PBEsol on rescaled r²SCAN geometries gives interstitial Br in RhSi (space group Pnma) (another low site, Br takes a site of Si and pushes that atom out, Br next to 6 Rh and 3 Si, host Si displaced off the lattice sites, 0.09 Å from the nearest ideal Si site) (remark: not checked against measurements; the lowest interstitial has a host atom off its site, which may take a high barrier to reach; the small cell strains the interstitial, raising its energy) a relative energy (above r2SCAN's most stable site, which has Br next to 6 Rh and 4 Si, host Si displaced off the lattice sites; without zero-point energy) of 0.06 eV.